Calculated properties

When gaseous SiCl2(OH2)⁺ (doublet, cation of: aquadichlorosilicon) is calculated with ωB97X-D3(BJ), the charge on the Si atom from Hirshfeld population analysis (HPA) is 0.48 e, the Hirshfeld (stockholder) charge of each Cl atom is 0.03 e, the Hirshfeld charge on the aqua ligand is 0.46 e, the integrated spin density on the Si atom (Hirshfeld partitioning) is 0.69, the Hirshfeld ρ$_s$ per Cl atom is 0.13 and the Hirshfeld spin population on the aqua ligand is 0.06.

When gaseous SiH3Br⁻ (doublet, anion of: bromosilane) is calculated with ωB97X-D3(BJ) (remark: the ion is at best metastable), the charge on the Si atom from Hirshfeld population analysis (HPA) is -0.05 e, the minimum Hirshfeld atomic charge q(H) is -0.15 e, the most positive Hirshfeld charge on a single H atom is -0.12 e, the charge on the Br atom from Hirshfeld population analysis (HPA) is -0.56 e, the integrated spin density on the Si atom (Hirshfeld partitioning) is 0.64 and the lowest Hirshfeld spin population on a single H atom is 0.02.

When gaseous SiMe2(NEtMe) (name: (ethylmethylamido)dimethylsilicon) is calculated with ωB97X-D3(BJ), the charge on the Si atom from Hirshfeld population analysis (HPA) is 0.26 e, the sum of Hirshfeld atomic charges within each CH3 ligand is -0.09 e, the Hirshfeld group charge of the methylethylamido (NMeEt) ligand is -0.07 e, the integrated spin density on the Si atom (Hirshfeld partitioning) is 0.67, the Hirshfeld spin density on each methyl ligand is 0.09 and the Hirshfeld spin on the ethylmethylamide ligand is 0.15.

We ran ωB97X-D3(BJ) on gaseous SiHMe(OEt)2⁺ (doublet, cation of: diethoxy(methyl)silane (DEMS)) and found that its charge on the Si atom from Hirshfeld population analysis (HPA) is 0.59 e, its Hirshfeld charge on the terminal H atom bonded to the central Si is 0.00 e, its Hirshfeld fragment charge of the CH3 ligand is 0.30 e, its least positive Hirshfeld charge on one ethoxo ligand is 0.04 e, its most positive Hirshfeld charge on one ethoxo ligand is 0.06 e and its integrated spin density on the Si atom (Hirshfeld partitioning) is 0.13.

When gaseous SiH2(NEt2)⁻ (singlet, anion of: (diethylamido)dihydridosilicon) is calculated with ωB97X-D3(BJ), the charge on the Si atom from Hirshfeld population analysis (HPA) is -0.24 e, the min. Hirshfeld charge, single terminal H on central Si is -0.17 e, the highest Hirshfeld charge on a terminal H atom bonded to the central Si is -0.15 e and the net Hirshfeld charge on the diethylamide ligand is -0.44 e.

When gaseous SiH2Cl2 (name: dichlorosilane (DCS)) is calculated with ωB97X-D3(BJ), the charge on the Si atom from Hirshfeld population analysis (HPA) is 0.35 e, the Hirshfeld (stockholder) charge of each H atom is -0.06 e and the Hirshfeld (stockholder) charge of each Cl atom is -0.12 e.

We ran ωB97X-D3(BJ) on gaseous SiCl3(NiPr2)⁻ (doublet, anion of: trichloro(diisopropylamino)silane) and found that its charge on the Si atom from Hirshfeld population analysis (HPA) is 0.23 e, its minimum Hirshfeld atomic charge q(Cl) is -0.33 e, its most positive Hirshfeld charge on a single Cl atom is -0.23 e, its Hirshfeld charge on the diisopropylamido ligand is -0.35 e, its integrated spin density on the Si atom (Hirshfeld partitioning) is 0.52 and its lowest Hirshfeld spin population on a single Cl atom is 0.04.

We ran ωB97X-D3(BJ) on gaseous SiH3(StBu)⁺ (doublet, cation of: (tert-butanethiolato)silane) and found that its charge on the Si atom from Hirshfeld population analysis (HPA) is 0.41 e, its stockholder (Hirshfeld) charge on each H atom attached solely to the central Si is -0.02 e, its Hirshfeld charge on the tert-butanethiolato ligand is 0.66 e, its integrated spin density on the Si atom (Hirshfeld partitioning) is 0.04, its integrated spin density per monoatomic H ligand of the central Si (Hirshfeld partitioning) is 0 and its Hirshfeld spin population on the tert-butanethiolato ligand is 0.92.

We ran ωB97X-D3(BJ) on gaseous SiMe2 (name: dimethylsilicon) and found that its charge on the Si atom from Hirshfeld population analysis (HPA) is 0.22 e and its sum of Hirshfeld atomic charges within each CH3 ligand is -0.11 e.

We ran ωB97X-D3(BJ) on gaseous SiCl2(NH2) (name: amidodichlorosilicon) and found that its charge on the Si atom from Hirshfeld population analysis (HPA) is 0.30 e, its Hirshfeld (stockholder) charge of each Cl atom is -0.13 e, its Hirshfeld charge on the NH2 ligand is -0.04 e, its integrated spin density on the Si atom (Hirshfeld partitioning) is 0.65, its Hirshfeld ρ$_s$ per Cl atom is 0.11 and its Hirshfeld spin population ρ$_s$(amido) is 0.13.

When gaseous SiHF2Cl⁻ (doublet, anion of: chlorodifluorosilane) is calculated with ωB97X-D3(BJ) (remark: the ion is at best metastable), the charge on the Si atom from Hirshfeld population analysis (HPA) is 0.14 e, the charge on the H atom from Hirshfeld population analysis (HPA) is -0.12 e, the minimum Hirshfeld atomic charge q(F) is -0.31 e, the most positive Hirshfeld charge on a single F atom is -0.27 e, the charge on the Cl atom from Hirshfeld population analysis (HPA) is -0.44 e and the integrated spin density on the Si atom (Hirshfeld partitioning) is 0.65.

We ran ωB97X-D3(BJ) on gaseous SiF3(OtBu)⁺ (doublet, cation of: (tert-butoxy)trifluorosilane) and found that its charge on the Si atom from Hirshfeld population analysis (HPA) is 0.72 e, its minimum Hirshfeld atomic charge q(F) is -0.15 e, its most positive Hirshfeld charge on a single F atom is -0.14 e, its q$_{Hirshfeld}$(OtBu) is 0.72 e, its integrated spin density on the Si atom (Hirshfeld partitioning) is 0.02 and its Hirshfeld ρ$_s$ per F atom is 0.00.

When gaseous SiCl(OH)2⁺ (singlet, cation of: chlorodihydroxosilicon) is calculated with ωB97X-D3(BJ), the charge on the Si atom from Hirshfeld population analysis (HPA) is 0.82 e, the charge on the Cl atom from Hirshfeld population analysis (HPA) is 0.12 e and the Hirshfeld group charge of each hydroxido ligand is 0.04 e.

We ran ωB97X-D3(BJ) on gaseous SiMe3(OCH2CF3) (name: trimethyl(2,2,2-trifluoroethoxy)silane) and found that its charge on the Si atom from Hirshfeld population analysis (HPA) is 0.43 e, its sum of Hirshfeld atomic charges within each CH3 ligand is -0.09 e and its Hirshfeld charge on the 2,2,2-trifluoroethoxo ligand is -0.18 e.

When gaseous SiHFI (name: fluoroiodosilyl radical) is calculated with ωB97X-D3(BJ), the charge on the Si atom from Hirshfeld population analysis (HPA) is 0.30 e, the charge on the H atom from Hirshfeld population analysis (HPA) is -0.05 e, the charge on the F atom from Hirshfeld population analysis (HPA) is -0.20 e, the charge on the I atom from Hirshfeld population analysis (HPA) is -0.06 e, the integrated spin density on the Si atom (Hirshfeld partitioning) is 0.70 and the integrated spin density on the H atom (Hirshfeld partitioning) is 0.08.

We ran ωB97X-D3(BJ) on gaseous SiCl3(NiPr2) (name: trichloro(diisopropylamino)silane) and found that its charge on the Si atom from Hirshfeld population analysis (HPA) is 0.37 e, its minimum Hirshfeld atomic charge q(Cl) is -0.12 e, its most positive Hirshfeld charge on a single Cl atom is -0.09 e and its Hirshfeld charge on the diisopropylamido ligand is -0.04 e.

When gaseous Si(CF3)Cl⁺ (doublet, cation of: chloro(trifluoromethyl)silicon) is calculated with ωB97X-D3(BJ), the charge on the Si atom from Hirshfeld population analysis (HPA) is 0.67 e, the CF3 Hirshfeld charge is 0.19 e, the charge on the Cl atom from Hirshfeld population analysis (HPA) is 0.14 e, the integrated spin density on the Si atom (Hirshfeld partitioning) is 0.55, the sum of Hirshfeld atomic spin populations over the trifluoromethyl ligand is 0.35 and the integrated spin density on the Cl atom (Hirshfeld partitioning) is 0.10.

When gaseous SiPh(OMe)3 (name: trimethoxy(phenyl)silane) is calculated with ωB97X-D3(BJ), the charge on the Si atom from Hirshfeld population analysis (HPA) is 0.51 e, the Hirshfeld charge on the phenyl ligand is -0.08 e and the stockholder (Hirshfeld) charge per MeO ligand is -0.14 e.

We ran ωB97X-D3(BJ) on gaseous SiFI3⁺ (doublet, cation of: fluorotriiodosilane) and found that its charge on the Si atom from Hirshfeld population analysis (HPA) is 0.34 e, its charge on the F atom from Hirshfeld population analysis (HPA) is -0.14 e, its minimum Hirshfeld atomic charge q(I) is 0.17 e, its most positive Hirshfeld charge on a single I atom is 0.31 e, its integrated spin density on the Si atom (Hirshfeld partitioning) is 0.01 and its integrated spin density on the F atom (Hirshfeld partitioning) is 0.00.

When gaseous SiCl3(OAc) (name: (acetato)trichlorosilane) is calculated with ωB97X-D3(BJ), the charge on the Si atom from Hirshfeld population analysis (HPA) is 0.41 e, the Hirshfeld (stockholder) charge of each Cl atom is -0.08 e and the Hirshfeld charge on the acetato ligand is -0.16 e.

When gaseous Si(CH2Ph)Cl3⁻ (doublet, anion of: (benzyl)trichlorosilane) is calculated with ωB97X-D3(BJ), the charge on the Si atom from Hirshfeld population analysis (HPA) is 0.18 e, the Hirshfeld charge on the benzyl ligand is -0.30 e, the minimum Hirshfeld atomic charge q(Cl) is -0.33 e, the most positive Hirshfeld charge on a single Cl atom is -0.24 e, the integrated spin density on the Si atom (Hirshfeld partitioning) is 0.55 and the Hirshfeld spin population on the benzyl ligand is 0.05.

We ran ωB97X-D3(BJ) on gaseous SiCl2(SMe2)⁺ (doublet, cation of: dichloro(dimethyl sulfide)silicon) and found that its charge on the Si atom from Hirshfeld population analysis (HPA) is 0.38 e, its Hirshfeld (stockholder) charge of each Cl atom is 0.00 e, its Hirshfeld charge on the dimethyl sulfide ligand is 0.62 e, its integrated spin density on the Si atom (Hirshfeld partitioning) is 0.66, its Hirshfeld ρ$_s$ per Cl atom is 0.11 and its Hirshfeld spin population on the dimethyl sulfide ligand is 0.12.

We ran ωB97X-D3(BJ) on gaseous SiFCl2I⁻ (doublet, anion of: dichlorofluoroiodosilane) and found that its charge on the Si atom from Hirshfeld population analysis (HPA) is 0.18 e, its charge on the F atom from Hirshfeld population analysis (HPA) is -0.24 e, its minimum Hirshfeld atomic charge q(Cl) is -0.30 e, its most positive Hirshfeld charge on a single Cl atom is -0.23 e, its charge on the I atom from Hirshfeld population analysis (HPA) is -0.41 e and its integrated spin density on the Si atom (Hirshfeld partitioning) is 0.45.

When gaseous Si(NMe2)2(OMe)⁻ (singlet, anion of: bis(dimethylamido)(methoxo)silicon) is calculated with ωB97X-D3(BJ), the charge on the Si atom from Hirshfeld population analysis (HPA) is 0.02 e, the sum of Hirshfeld atomic charges within each NMe2 ligand is -0.35 e and the Hirshfeld charge on the methoxy ligand is -0.32 e.